DFT results

## CaYNi in Cmcm, partner: Ru(0001), face: (1 0 0)
a learned potential, on a structure that it relaxed and DFT didn't results
interfacial work of adhesion to (0001)-oriented ruthenium, with both relaxation and energies from an ML potential rather than DFT: 2.74 J/m^2
wetting ratio with Ru(0001) from a machine-learned potential (structure relaxed with that potential, not with DFT): 0.42
ML-potential excess energy per unit area of the interface with Ru(0001) (relaxed with the same potential only, not with DFT): 1.55 J/m^2